DFT results

Compound & Symmetry & Theory & Remark & ΔH$_{mix}$ relative to Ta$_3$S$_4$ (C2/m) and Ta$_3$Se$_4$ (C2/m) [meV per atom] \\
\hline
monoclinic Ta$_3$Se$_3$S & No. 8 & r2SCAN & doubtful: it includes the strain energy of another functional's geometry & 26.45 \\